Computed values

V8Al7 (P4_2/mnm, No. 136) by r2SCAN → formation energy per atom -0.2 eV per atom